1. NaMn3O4 in Pc: r2SCAN ρ 4.03 g/cm3, E_compound − E_competing phases 117 meV atom⁻¹, cohesive energy (E_coh) 4.64 eV per atom
2. pyrite-type nickel diphosphide: PBE ρ 4.91 g/cm3, cohesive energy (E_coh) 4.31 eV per atom, electronic DOS g(EF) 0.11 per eV per atom [experimental value: density = 4.7 g/cm³ (pyrite)]
3. Ge1 Mn2 O5 in Cc: r2SCAN+U+rVV10 ρ 5.41 g/cm3, E_compound − E_competing phases 61 meV atom⁻¹
4. Al1 Mo1 O3 in P6_3/mmc: r2SCAN+U ρ 5.37 g/cm3, E_compound − E_competing phases 16 meV atom⁻¹
5. In17 Mo4 S32 in Cmm2: r2SCAN ρ 4.76 g/cm3, E_compound − E_competing phases 31 meV atom⁻¹, cohesive energy (E_coh) 3.74 eV per atom
6. silicon tetrahydride in P2_1/c: r2SCAN+D4 ρ 0.85 g/cm3, E_compound − E_competing phases 1 meV atom⁻¹
7. Ba2Sn in P42/mnm: r2SCAN+rVV10 ρ 3.80 g/cm3, cohesive energy (E_coh) 3.15 eV per atom, electronic DOS g(EF) 0.182 per eV per atom
8. Fe2 O5 V1 in C2/c: r2SCAN+U ρ 4.90 g/cm3, E_compound − E_competing phases 28 meV atom⁻¹
9. Li4 O7 V2 in P1: r2SCAN+U ρ 2.66 g/cm3, E_compound − E_competing phases 30 meV atom⁻¹
10. Cd1 Mg2 Sb2 in P-4m2: r2SCAN ρ 4.58 g/cm3, cohesive energy (E_coh) 2.29 eV per atom
11. B3 H13 Mg2 in R32: r2SCAN ρ 0.57 g/cm3, E_compound − E_competing phases 14 meV atom⁻¹, cohesive energy (E_coh) 3.15 eV per atom
12. Ba1 Pt4 Se6 in C2/m: r2SCAN ρ 8.28 g/cm3, E_compound − E_competing phases 14 meV atom⁻¹, cohesive energy (E_coh) 4.39 eV per atom
13. Li1 Mn1 Pd2 in Fm-3m: r2SCAN ρ 8.08 g/cm3, E_compound − E_competing phases 6 meV atom⁻¹, cohesive energy (E_coh) 3.73 eV per atom, electronic DOS g(EF) 0.22 per eV per atom
14. Hf2 O6 Sr1 Zn1 in R3: r2SCAN ρ 7.92 g/cm3, E_compound − E_competing phases 111 meV atom⁻¹, cohesive energy (E_coh) 6.49 eV per atom
15. Cu1 Ga1 Ge2 N4 in Pc: r2SCAN ρ 6.22 g/cm3, E_compound − E_competing phases 65 meV atom⁻¹, cohesive energy (E_coh) 4.40 eV per atom
16. B2 Ru3 Sc1 in P6/mmm: r2SCAN ρ 8.15 g/cm3, cohesive energy (E_coh) 6.35 eV per atom, electronic DOS g(EF) 0.551 per eV per atom